First-principles data

With r2SCAN, we obtain for Ba7B38O6 (R-3) a crystal density of 4.30 g/cc, an energy above the convex hull of competing phases of 95 meV per atom and a cohesive energy Ec of 6.12 eV/atom.
With r2SCAN+U, we obtain for RuV2O6 (P21/c) a crystal density of 5.47 g/cc, an energy above the convex hull of competing phases of 10 meV per atom and a density of states at the Fermi energy of 0.16 per eV per atom.
Calculations on Ti2OsO6 (P21/c) with r2SCAN+U yield a crystal density of 6.72 g/cc and an energy above the convex hull of competing phases of 32 meV per atom.
Calculations on La2Sn2Te (I4/mmm) with r2SCAN yield a crystal density of 6.72 g/cc, an energy above the convex hull of competing phases of 23 meV per atom, a cohesive energy Ec of 4.50 eV/atom and a density of states at the Fermi energy of 0.50 per eV per atom.
With r2SCAN, we obtain for Cu3SiO3 (P1) a crystal density of 5.15 g/cc, an energy above the convex hull of competing phases of 84 meV per atom, a cohesive energy Ec of 4.98 eV/atom and a density of states at the Fermi energy of 0.11 per eV per atom.
With r2SCAN, we obtain for Ru2MnSn (Fm-3m) a crystal density of 10.44 g/cc, an energy above the convex hull of competing phases of -90 meV per atom, a cohesive energy Ec of 4.99 eV/atom and a density of states at the Fermi energy of 0.61 per eV per atom.
Calculations on LuFe12B6 (R-3m) with r2SCAN yield a crystal density of 7.70 g/cc, an energy above the convex hull of competing phases of 98 meV per atom, a cohesive energy Ec of 5.31 eV/atom and a density of states at the Fermi energy of 0.55 per eV per atom.
With r2SCAN, we obtain for Mg3Ru2In5 (Cmme) a crystal density of 5.97 g/cc, an energy above the convex hull of competing phases of 37 meV per atom, a cohesive energy Ec of 3.13 eV/atom and a density of states at the Fermi energy of 0.47 per eV per atom.
Calculations on Na4Mg4Pb3 (C2/m) with r2SCAN yield a crystal density of 4.73 g/cc, an energy above the convex hull of competing phases of 26 meV per atom, a cohesive energy Ec of 1.99 eV/atom and a density of states at the Fermi energy of 0.04 per eV per atom.
Calculations on AlB3C3 (Pnma) with r2SCAN yield a crystal density of 2.31 g/cc, an energy above the convex hull of competing phases of 112 meV per atom and a cohesive energy Ec of 6.45 eV/atom.
Calculations on Dy3SbO3 (C2/m) with r2SCANh yield a crystal density of 8.51 g/cc and an energy above the convex hull of competing phases of 34 meV per atom.
Calculations on V2MoO8 (P21/m) with r2SCAN+rVV10 yield a crystal density of 3.96 g/cc, an energy above the convex hull of competing phases of 28 meV per atom and a cohesive energy Ec of 5.84 eV/atom.